First-principles data

NH3-mediated aqueous Si–O bond hydrolysis in the Si(NH2)2(OH)-OSiH3 cluster model of SiO_xN_y, extra explicit waters: 3, etchant: 1 M, mechanism: associative by ωB97M-V/SMD//B3LYP-D4 (remark: this method missed its lab check) → electronic energy of the third intermediate relative to the separated reactants (adduct) -79.8 kJ/mol, electronic energy of the fourth transition state relative to the separated reactants (2 H transfers) -40.2 kJ/mol, electronic energy of the fourth intermediate relative to the separated reactants (adduct) -61.7 kJ/mol, electronic energy of the fifth transition state relative to the separated reactants (Si-O forms) -22.5 kJ/mol, electronic energy of the fifth intermediate relative to the separated reactants (adduct) -98.0 kJ/mol, electronic energy of the sixth transition state relative to the separated reactants (Si-O breaks) -22.8 kJ/mol
hydrolytic cleavage of the silicon–oxygen bond of the SiO2 model compound Si(OSiH3)F2-OSiH3 by H2O in an aqueous medium, pure water, 2 explicit water molecules added, via the associative pathway by ωB97M-V/SMD//B3LYP-D4 (remark: this method missed its lab check) → electronic energy of the third intermediate relative to the separated reactants (adduct) -22.0 kJ/mol, electronic energy of the fourth transition state relative to the separated reactants (Si-O breaks) -16.8 kJ/mol, electronic energy of the product complex relative to the separated reactants -27.8 kJ/mol
aqueous cleavage of the Si-O bond of SiF3-OAl(OH)3⁻ (a cluster model of a silicate of Al) by HF with H3O⁺, 3 extra explicit H2O, [preassociated etchant] = 1 M, associative mechanism by ωB97M-V/SMD//B3LYP-D4 (remark: this method missed its lab check; includes the metal's uptake of water; the metal may hold too few waters; forms with a further bridge, which can be much lower, were left out) → electronic energy of the third intermediate relative to the separated reactants (adduct) -147.1 kJ/mol, electronic energy of the fourth transition state relative to the separated reactants (H transfer) -145.8 kJ/mol, electronic energy of the fourth intermediate relative to the separated reactants (adduct) -167.5 kJ/mol, electronic energy of the fifth transition state relative to the separated reactants (Si-O breaks) -120.9 kJ/mol, electronic energy of the product complex relative to the separated reactants -115.1 kJ/mol
the aqueous cleavage of the Si-O bond of Si(NH2)3-OSiH3 (a cluster model of silicon oxynitride) by H2F3⁻, 3 further explicit waters, etchant at 1 mol/L, associative path by ωB97M-V/SMD//B3LYP-D4 (remark: this method missed its lab check) → electronic energy of the third intermediate relative to the separated reactants (adduct) -138.3 kJ/mol, electronic energy of the fourth transition state relative to the separated reactants (Si-O breaks and H transfer) -103.8 kJ/mol, electronic energy of the product complex relative to the separated reactants -140.5 kJ/mol